{"formula": "vapor-phase conversion of WOF4 and Al(CH3)3 into WO(CH3)F3 and Al(CH3)2F by exchange of ligands", "xc": "ωB97M-V//ωB97X-D3(BJ)", "remark": "not checked against measurements", "298 K enthalpy of the transition structure for elementary step 2 of 2 on the singlet PES relative to infinitely separated reactants [kJ mol⁻¹]": -43.5}
{"formula": "InGaZnO4 (IGZO)", "sg": "P2/m, #10", "case": "H–vacancy defect pair (H_i–V_Zn), cation-ordered cell, M = 1 μB at charge 0, M = 0 μB at charge -1", "xc": "HISS", "remark": "one charge is never the lowest (negative U); such values missed their lab check", "luminescence band width at 0 K for capture of an electron by the defect with charge 0 [eV]": 0.47}
{"formula": "amorphous In-Ga-Zn oxide (In:Ga:Zn = 4:2:3)", "case": "O atom (bonded to 3 In and 1 Zn; 3.40 Å from the defect) at interstitial H (charge -1; as a hydroxyl; nearest metals Zn at 2.4 Å, In at 2.6 Å, In at 2.6 Å, In at 3.0 Å and In at 3.0 Å)", "xc": "HSE06 on r2SCAN geometries", "remark": "such values missed their lab check; a learned potential made the glass; it may ionize in a larger cell; metals trap two of the electrons, and in HSE06 such forms are almost never as stable as charge +1; includes a lasting rearrangement of the glass; the sign means little, as η is near 1", "¹⁷O quadrupolar coupling constant C_Q [MHz]": 3.30}
{"formula": "clean monoclinic HfO2(-111) surface", "case": "etch step CH3F(g) → CH3 (on 1 O) + F (on 1 Hf) (CH3F breaking its C-F bond), 1.31 nm² surface cell", "xc": "rev-vdW-DF2//r2SCAN+rVV10", "remark": "not checked against measurements", "activation barrier relative to the adsorbed state [eV]": 1.38, "transition-state energy relative to the separated reactants [eV]": 0.75, "barrier height for the reverse reaction [eV]": 2.61}
{"formula": "acac adsorbed on Si-terminated PtSi(011) (axes b < a < c)", "case": "acac: acetylacetonate", "xc": "RPBE//rev-vdW-DF2", "remark": "the same calculation in rev-vdW-DF2 missed its lab check", "reaction energy to form it from the gases CH4, H2O and H2 [eV]": 5.23}
{"formula": "a-SiO2 slab with 4.1 surface OH per nm²", "case": "reaction [C4H9O3P]H* + MoOCl4 → [C4H9O3P]MoOCl3* + HCl at a full inhibitor layer of butylphosphonic acid (bound by BuPO3H2 + OH* → PC4H10O3* + H2O; 3.4 per nm²), less one molecule per cell,, 1.45 nm² supercell", "xc": "HSE06-D3(BJ)//r2SCAN+rVV10", "remark": "not checked against measurements; from a constrained structure, not a true saddle; one patch of a glass that a learned potential made; the products lie above the transition state; the slab has a lower form", "transition-state energy relative to the separated reactants [eV]": -0.01}
{"formula": "[La(HO2)(OH)(H2O)6]⁺ dissolved in water", "case": "capped square antiprismatic, singlet, ligand bound by 1 O and 1 OH, protonated at coordinated O; ligand, in any protonation state: peroxide", "xc": "B3LYP-D4/C-PCM with 12 explicit outer waters", "mean La–O_ligand bond distance [angstrom]": 2.467, "mean bond length from La to the ligand's OH [Å]": 2.691, "average La–OH bond length [angstrom]": 2.487, "average lanthanum–water bond length [angstrom]": 2.722, "number of solute–H···OH₂ hydrogen bonds to the outer waters": 12, "number of hydrogen bonds donated to the solute by outer-shell water molecules": 8}
{"formula": "gas-phase dissociative electron attachment e⁻ + WO(NMe2)2 → WO(NMe2)⁻ + NMe2", "xc": "ωB97M-V//ωB97X-D3(BJ)", "remark": "not checked against measurements; a ground state's spin is unsure", "thermochemical threshold at 0 K [eV]": 2.95}
{"formula": "zincblende silicon carbide", "case": "Al atom occupying a C lattice site, using elemental reference phases for the atomic chemical potentials", "xc": "r2SCAN with HSE06 band edges", "remark": "not checked against measurements", "formation energy with the Fermi level at midgap [eV]": 7.48, "lowest-formation-energy charge state at midgap [e]": 1}
{"formula": "gas-phase dissociation HfCpCl2 → HfCpCl + Cl", "xc": "PBE0-D3(BJ)//ωB97X-D3(BJ)", "remark": "not checked against measurements; a ground state's spin is unsure", "bond cleavage energy at 0 K [eV]": 5.24}
{"formula": "(001)-oriented anatase TiO2/GeO2 superlattice", "case": "I-4m2 phase, 1/1 cation-layer periodicity, no external stress", "xc": "r2SCAN+rVV10", "remark": "not checked against measurements", "O-projected weight of the valence band edge": 0.93, "Ti-projected weight of the valence band edge": 0.05, "proportion of the conduction band edge derived from titanium states": 0.98}
{"formula": "elementary step NH2N* + * → NHN* + H* on Mo(321)", "xc": "r2SCAN+rVV10//rev-vdW-DF2", "remark": "not checked against measurements", "energy of reaction with all species adsorbed separately [eV]": -0.58}
{"formula": "an isolated pair of neutral Cr and As atoms", "case": "lowest electronic state found, the interaction energy over the bare nuclei's repulsion", "xc": "scalar-relativistic r2SCAN", "remark": "not checked against measurements", "screening function at an interatomic distance of 0.25 Å": 0.185, "screening function at an interatomic distance of 0.3 Å": 0.144, "screening function at an interatomic distance of 0.35 Å": 0.116, "screening function at an interatomic distance of 0.4 Å": 0.0915, "screening function at an interatomic distance of 0.45 Å": 0.0713, "screening function at an interatomic distance of 0.5 Å": 0.0565}
{"formula": "N/Si(100)-(2×1) (atomic adsorption, each dimer precovered with one OH and one H, all OH on one side of the row)", "case": "0.85/nm² coverage", "xc": "r2SCAN+rVV10", "remark": "the gap nearly closes, so it's sensitive to the cell and method; a bond of the surface opens", "deformation energy of the substrate [eV]": 1.17, "interaction energy between the deformed adsorbate and the deformed surface [eV]": -6.12, "nonlocal vdW term of the adsorption energy [eV]": -0.08, "zero-point energy change upon adsorption (ΔZPE) [eV]": 0.10, "highest harmonic wavenumber of the adsorbate [cm-1]": 1119}
{"formula": "hcp Ru(0001) / melt-quenched TiN (thickness ≈ 15 Å) / hcp Ru(0001) trilayer", "case": "arithmetic mean of 3 small samples, bottom-up order, close-packed directions of the two crystals parallel", "xc": "r2SCAN", "remark": "this method missed its lab check; a learned potential made the glass", "rigid work of separation at the weakest rigid cut [J/m2]": 3.60, "relaxed work of separation at the weakest rigid cut [J/m2]": 2.68}
{"formula": "(0001) surface of β-Si3N4 terminated by OH (6.0 nm⁻²) and NH (6.0 nm⁻²)", "case": "etch step (*N)2(*NH)Si(OH) + HF(g) → (*N)(*NH)SiF(OH) + *NH (HF breaking the Si-N back bond (to *N), with a neighbouring group of the surface as the proton's relay), 1.50 nm² surface cell", "xc": "r2SCAN+rVV10", "remark": "this method missed its lab check on barriers; the surface is metastable, as it has a lower form", "activation barrier relative to the adsorbed reactants [eV]": 1.39, "transition-state energy relative to the separated reactants [eV]": 0.80, "activation barrier in the backward direction from an intermediate [eV]": 0.91, "overall reaction barrier, taken as the greatest climb from any state to one after it [eV]": 1.39}
{"formula": "added Mo atom in a-SiN:H (H content 20 at.%)", "case": "q = +4, ensemble mean over amorphous models, lowest-energy site in each", "xc": "r2SCAN", "remark": "the glass is a bond-switching model; charge or spin leaves the guest in some cells", "Bader charge of Mo [e]": 1.81, "total magnetization [Bohr magnetons]": 2}
{"formula": "peroxide-type STH defect (q = +2) in a-InGaZnO (In/Ga/Zn = 2/3/1)", "case": "averaged over sites at the valence band maximum", "xc": "HSE06 (relaxed in HSE06)", "remark": "a learned potential made the glass; not checked against measurements, and a related check on crystals missed", "effective correlation energy U [eV]": -0.68}
{"formula": "gas-phase protolytic ligand exchange between TaF5 and (CH3)3CNH2 forming Ta((CH3)3CNH)F4 and HF", "xc": "transition-state theory with Eckart tunneling on ωB97M-V//ωB97X-D3(BJ)", "remark": "this method missed its lab check on rates; the pair may be trapped as a complex", "log₁₀ of the rate coefficient in cm³ molecule⁻¹ s⁻¹ at 100 °C in the high-pressure limit": -20.0, "log₁₀ of the rate coefficient in cm³ molecule⁻¹ s⁻¹ at 200 °C in the high-pressure limit": -18.8, "log₁₀ of the rate coefficient in cm³ molecule⁻¹ s⁻¹ at 300 °C in the high-pressure limit": -17.9, "log₁₀ of the rate coefficient in cm³ molecule⁻¹ s⁻¹ at 400 °C in the high-pressure limit": -17.3}
{"formula": "uncovered W(100) substrate", "case": "one impact of a neutral 25 eV He atom, incident along the normal, on a line that passes 0.46 Å from W at the top and 1.80 Å from W 1.5 Å below the top, slab at 0 K", "xc": "r2SCAN molecular dynamics", "remark": "not checked against measurements; one trajectory, not a mean", "number of substrate bonds left broken": 0.00}
{"formula": "a-In-Zn-O (cation ratio In:Zn = 5:1)", "case": "O atom (bonded to 4 In at 2.11 to 2.32 Å), quenched structure 2, no defects", "xc": "r2SCAN", "remark": "such values missed their lab check; a learned potential made the glass; the sign means little, as η is near 1", "¹⁷O quadrupolar coupling constant C_Q [MHz]": -1.65, "η (EFG)": 0.93}
{"formula": "CsCl-type Mg0.5Hg0.5", "case": "r2SCAN lattice parameters and atomic positions", "xc": "r2SCAN", "ballistic conductance per unit area across the (001) plane [×10¹⁵ S/m²]": 0.875, "ballistic conductance per unit area across the (110) plane [×10¹⁵ S/m²]": 0.938, "ballistic conductance per unit area across the (111) plane [×10¹⁵ S/m²]": 0.981}
{"formula": "gas-phase reaction BEtCl2 → BCl2 + Et", "xc": "a collision-limit estimate on CCSD(T)//PBE0-D3(BJ)", "remark": "not checked against measurements", "log10 k_∞ (s⁻¹), upper bound, 200 °C": -27.4, "log10 k_∞ (s⁻¹), upper bound, 300 °C": -19.2, "log10 k_∞ (s⁻¹), upper bound, 400 °C": -13.4}
{"formula": "gaseous ZrCl3(acac)", "case": "name: (acetylacetonato)trichlorozirconium", "xc": "binary-encounter-Bethe (BEB) theory on Hartree-Fock orbitals with an ωB97M-V threshold", "remark": "not checked against measurements; Hartree-Fock's electronic state may differ from DFT's", "total electron ionization cross section at 70 eV [Å²]": 25.3, "total electron ionization cross section at 100 eV [Å²]": 25.0, "total electron ionization cross section at 200 eV [Å²]": 20.1, "total electron ionization cross section at 500 eV [Å²]": 12.0, "total electron ionization cross section at 1000 eV [Å²]": 7.28}
{"formula": "bare (0001) face of ruthenium", "case": "reaction CoCp(CO)2 → Co(C5H5)(CO)* + CO* (CoCp(CO)2 = dicarbonyl(cyclopentadienyl)cobalt) at a full inhibitor layer of bis(dimethylamino)dimethylsilane (bound by SiMe2(NMe2)2 → SiC6H17N2* + ½ H2; 1.9 per nm²), 1.57 nm² supercell", "xc": "r2SCAN+rVV10", "remark": "the inhibitors move aside, over an unknown barrier", "TS bond length of the reacting Co–C pair [angstrom]": 2.31, "TS bond length of the reacting Co–Ru pair [angstrom]": 2.59, "TS bond length of the reacting C–Ru pair [angstrom]": 1.94}
{"formula": "a-Al2O3 slab with 7.2 surface OH per nm²", "case": "Mo(C6H6)2 adsorbed on a full inhibitor layer of (dimethylamino)trimethylsilane (bound by SiMe3(NMe2) + H* → SiC3H9* + C2H7N; 2.7 per nm²), less one molecule per cell,, cell footprint 1.11 nm², gas pressure set to 10 Pa", "xc": "transition-state theory on optB88-vdW//r2SCAN+rVV10", "remark": "not checked against measurements; a structure isn't fully relaxed; one patch of a glass that a learned potential made; the slab has a lower form; with estimated vibrations", "log10(equilibrium coverage) of the molecularly adsorbed species at 250 °C, as a fraction of sites and with reactions neglected": -2.0}
{"formula": "the aqueous cleavage of the Si-Cl bond of SiCl2(OH)-Cl by water", "case": "3 further explicit waters, in pure water, associative path", "xc": "LC-ωPBE-D3(BJ)/SMD//B3LYP-D4", "remark": "this method missed its lab check; in ωB97M-V/SMD it lies below a neighboring minimum, so is no barrier from that side", "G_rel of the 2nd TS (H transfer, 25 °C, reference: reactants at infinite separation) [kJ mol⁻¹]": 16.6}
{"formula": "production of OH⁻ plus Zn(OH) by dissociative attachment of a free electron to vapor-phase Zn(OH)2", "xc": "PBE0-D3(BJ)//ωB97X-D3(BJ)", "remark": "not checked against measurements", "thermochemical threshold at 0 K [eV]": 2.47}
{"formula": "P21/c-phase Hf0.5Zr0.5O2 with 6.25% of cation sites Al, 3.12% of cation sites Si and 1.56% of O sites vacant to compensate charge", "case": "stress-free, Zr15Hf14Al2SiO63 SQS supercell, one configuration", "xc": "r2SCAN+rVV10", "mean strain-clamped static permittivity, electronic plus ionic": 17.9, "smallest eigenvalue of the static ε_r tensor at zero strain change": 15.2, "intermediate principal clamped static permittivity ε^S": 18.2, "highest principal static k value at fixed strain": 20.3}
{"formula": "wurtzite GaN", "sg": "P63mc", "case": "Ag on Ga's site, charge -2, no free-carrier scattering, 1e20 defects/cm³, averaged over directions", "xc": "r2SCAN + T-matrix and Boltzmann transport", "remark": "this method missed its lab check on dopants that give free carriers; the defect's scattering is probably a little low", "relative decrease in lattice thermal conductivity κ_L at room temperature [%]": 62, "defect-induced thermal resistivity at room temperature [m K/kW]": 6.8}
{"formula": "a-Ta2O5 slab with 4.7 surface OH per nm²", "case": "bis(2,4-dimethylpentadienyl)ruthenium adsorbed, 1.27 nm² supercell", "xc": "transition-state theory on ωB97M-V//r2SCAN+rVV10", "remark": "not checked against measurements; one patch of a glass that a learned potential made; the slab has a lower form", "Arrhenius desorption activation energy of the intact molecule at 250 °C [eV]": 1.36, "log10 of the rate coefficient for molecular desorption in s⁻¹ at 150 °C": 2.1, "log10 of the rate coefficient for molecular desorption in s⁻¹ at 250 °C": 5.2, "log10 of the rate coefficient for molecular desorption in s⁻¹ at 350 °C": 7.3, "log10 of the rate coefficient for molecular desorption in s⁻¹ at 450 °C": 8.8}
{"formula": "the gas-phase reaction Cu(dmap)2 + H2 → CuH(dmap) + Hdmap", "case": "dmap: 1-dimethylamino-2-propoxo", "xc": "transition-state theory on ωB97M-V//PBE0-D3(BJ)", "remark": "not checked against measurements; the saddle lies below the separated products; oxidative addition wasn't searched", "base-10 logarithm of the per-molecule reaction rate in s⁻¹ at 200 °C and p(co-reactant) = 100 Pa": -8.1, "base-10 logarithm of the per-molecule reaction rate in s⁻¹ at 300 °C and p(co-reactant) = 100 Pa": -6.0, "base-10 logarithm of the per-molecule reaction rate in s⁻¹ at 400 °C and p(co-reactant) = 100 Pa": -4.6}